DFT results

Formula	Symmetry	Case	Theory	Remark	Result
BiSF	P3m1	-	r²SCAN+D3(BJ)	without LO-TO splitting	highest-frequency Γ mode without LO–TO splitting 290 cm^-1
dolomite-type SrMgC2O6	-	biaxially strained by +2% in the (0001) plane	DFT (r2SCAN)	-	strain energy 5.490 meV atom⁻¹; half-trace of the in-plane stress tensor (compression negative) 3.795 GPa
Mo3WO12	Cm	biaxially strained by -1.2% in the (001) plane	DFT (r2SCAN)	-	largest Mo–ligand distance in the first coordination shell 1.802 Å; strain along the (001) plane normal 1.840 %
ErPtSb	F-43m	-	DFT-PBEsol	-	V/N 23.1 A^3/atom